First-principles data

MS-B86bl predicts that Ag<sub>4</sub>SeF<sub>2</sub> (I4/mmm, No. 139) (remark: doubtful: it includes the strain energy of another functional's geometry) has a formation energy per atom of -0.4 eV atom⁻¹.
rSCAN gives ZnGeO<sub>3</sub> (P2<sub>1</sub>/m, No. 11) (remark: doubtful: it includes the strain energy of another functional's geometry) a formation energy per atom of -1.7 eV atom⁻¹.
RPA@PBEsol gives TaFeNi2 (P4/mmm) (remark: doubtful: it includes the strain energy of another functional's geometry) a formation energy per atom of -0.2 eV atom⁻¹.
r²SCAN predicts that Li3MgMo2Pd18 (I4mm) has a formation energy per atom of -0.2 eV atom⁻¹.